{"formula": "Al₅Cu₂NiCoRu", "sg": "No. 38", "case": "uniaxial strain ε = -1.2% along [001]", "xc": "PET-OMat-S (machine-learned potential)", "mean atomic volume [Å3/atom]": 13}
{"formula": "InB₂As₃", "sg": "No. 186", "xc": "r2SCAN", "mean atomic volume [Å3/atom]": 18}
{"formula": "AlRhSr₂", "sg": "No. 160", "xc": "PBEsol", "mean atomic volume [Å3/atom]": 32}
{"formula": "C₂H₆Hg₂O₆S₂", "sg": "No. 15", "xc": "rVV10", "mean atomic volume [Å3/atom]": 13}